Q: What does PBEsol give for Mg2ZnO3 [I4/mmm]?
A: The volume is 9.5 Å³ per atom.

Task: estimate the CHGNet 0.3.0 (machine-learned potential) result for Mg2Ge3ZnS6 [P2/m].
Answer: volume 18.9 Å³ per atom

Q: What does MACE-MPA-0 (machine-learned potential) give for MnRh2SO8 [P2/m]?
A: The volume is 10.3 Å³ per atom.

Task: estimate the PET-MAD-S 1.6 (machine-learned potential) result for TaNb2Mo3 [I4/mmm].
Answer: volume 16.8 Å³ per atom